compound; case; theory; remark; solution energy of niobium for host + monoclinic NbON → Nb-doped host + monoclinic ZrO2 [eV per Nb]
freestanding (101)-oriented tetragonal ZrO2 (P42/nmc) thin film with a thickness of 6 cation layers; indexed on a 3.6 × 3.6 × 5.2 Å cell, bare, doped with 1 Nb for Zr and 1 N for O per 45 Å² cell, dopants in the middle layers; one-shot HSE06 on r2SCAN+rVV10 orbitals and geometries; not checked against measurements; 0.594